Calculated properties

When a F adatom on Rh(111) is calculated with transition-state theory on PBEsol (remark: the same calculation in r2SCAN+rVV10 missed its lab check on barriers), the hopping rate per path in the easiest direction at 25 °C is 1.8e+10 s⁻¹, the hopping rate per path in the easiest direction at 100 °C is 6e+10 s⁻¹ and the hopping rate per path in the easiest direction at 250 °C is 2.4e+11 s⁻¹.

We ran transition-state theory on PBEsol with r2SCAN+rVV10's prefactor on a Ge adatom on Pt(100) (remark: the same calculation in r2SCAN+rVV10 missed its lab check on barriers) and found that its hopping rate per path in the easiest direction at 25 °C is 1.2e-05 s⁻¹, its hopping rate per path in the easiest direction at 100 °C is 0.039 s⁻¹, its hopping rate per path in the easiest direction at 250 °C is 420 s⁻¹ and its hopping rate per path in the easiest direction at 400 °C is 71000 s⁻¹.

When a P adatom on Ru(101̄0) is calculated with transition-state theory on PBEsol (remark: the same calculation in r2SCAN+rVV10 missed its lab check on barriers), the hopping rate per path in the easiest direction at 25 °C is 17 s⁻¹, the hopping rate per path in the easiest direction at 100 °C is 3400 s⁻¹, the hopping rate per path in the easiest direction at 250 °C is 1.5e+06 s⁻¹ and the hopping rate per path in the easiest direction at 400 °C is 4.2e+07 s⁻¹.

When an isolated Ag adatom on strained Ir(111) (in-plane ε_xx = ε_yy = −3%) is calculated with transition-state theory on PBEsol with r2SCAN+rVV10's prefactor (remark: not checked against measurements; only a scale, as the barrier is under 3 kT), the hopping rate per path in the easiest direction at 250 °C is 1.4e+11 s⁻¹ and the hopping rate per path in the easiest direction at 400 °C is 2.3e+11 s⁻¹.

We ran transition-state theory on rev-vdW-DF2 with r2SCAN+rVV10's prefactor on a lone In adatom on Cl/Si(111) with every first-layer Si atom bearing one Cl (remark: the same calculation in r2SCAN+rVV10 missed its lab check on barriers) and found that its hopping rate per path in the easiest direction at 25 °C is 1.6e+10 s⁻¹ and its hopping rate per path in the easiest direction at 100 °C is 4e+10 s⁻¹.

We ran transition-state theory on rev-vdW-DF2 with r2SCAN+rVV10's prefactor on a single zirconium adatom supported on monolayer HfS₂ in the 1T phase (remark: the same calculation in r2SCAN+rVV10 missed its lab check on barriers) and found that its hopping rate per path in the easiest direction at 25 °C is 0.00014 s⁻¹, its hopping rate per path in the easiest direction at 100 °C is 0.29 s⁻¹, its hopping rate per path in the easiest direction at 250 °C is 1700 s⁻¹ and its hopping rate per path in the easiest direction at 400 °C is 210000 s⁻¹.

We ran transition-state theory on PBEsol with r2SCAN+rVV10's prefactor on a H adatom on Os(0001) (remark: the same calculation in r2SCAN+rVV10 missed its lab check on barriers; only a scale, as the barrier is under 3 kT) and found that its hopping rate per path in the easiest direction at 250 °C is 1.2e+12 s⁻¹ and its hopping rate per path in the easiest direction at 400 °C is 2.1e+12 s⁻¹.

We ran transition-state theory on HSE06//r2SCAN+rVV10 with r2SCAN+rVV10's prefactor on a single gold adatom on a bare MgO(100) surface (remark: the same calculation in r2SCAN+rVV10 missed its lab check on barriers) and found that its hopping rate per path in the easiest direction at 25 °C is 2.6e+06 s⁻¹, its hopping rate per path in the easiest direction at 100 °C is 3.1e+07 s⁻¹, its hopping rate per path in the easiest direction at 250 °C is 5.2e+08 s⁻¹ and its hopping rate per path in the easiest direction at 400 °C is 2.5e+09 s⁻¹.

We ran transition-state theory on r2SCAN+rVV10 on an isolated Au adatom on Al(111) under 1.5% biaxial tensile strain (remark: not checked against measurements; only a scale, as the barrier is under 3 kT) and found that its hopping rate per path in the easiest direction at 250 °C is 8.3e+10 s⁻¹ and its hopping rate per path in the easiest direction at 400 °C is 1.6e+11 s⁻¹.

We ran transition-state theory on r2SCAN+rVV10 on a Ni adatom on Mo(211) (remark: this method missed its lab check on barriers; the slab's magnetism may be an artefact) and found that its hopping rate per path in the easiest direction at 25 °C is 26000 s⁻¹, its hopping rate per path in the easiest direction at 100 °C is 1.1e+06 s⁻¹, its hopping rate per path in the easiest direction at 250 °C is 8e+07 s⁻¹ and its hopping rate per path in the easiest direction at 400 °C is 8.6e+08 s⁻¹.

When an Y adatom on W(100) is calculated with transition-state theory on PBEsol with r2SCAN+rVV10's prefactor (remark: the same calculation in r2SCAN+rVV10 missed its lab check on barriers), the hopping rate per path in the easiest direction at 25 °C is 0.0074 s⁻¹, the hopping rate per path in the easiest direction at 100 °C is 6.4 s⁻¹, the hopping rate per path in the easiest direction at 250 °C is 14000 s⁻¹ and the hopping rate per path in the easiest direction at 400 °C is 1e+06 s⁻¹.

When a single Ru atom adsorbed on monolayer MoTe₂ is calculated with transition-state theory on r2SCAN+rVV10 (remark: this method missed its lab check on barriers; the adatom is metastable, as it's lower once it enters or rearranges the surface), the hopping rate per path in the easiest direction at 25 °C is 0.0071 s⁻¹, the hopping rate per path in the easiest direction at 100 °C is 7.2 s⁻¹, the hopping rate per path in the easiest direction at 250 °C is 19000 s⁻¹ and the hopping rate per path in the easiest direction at 400 °C is 1.5e+06 s⁻¹.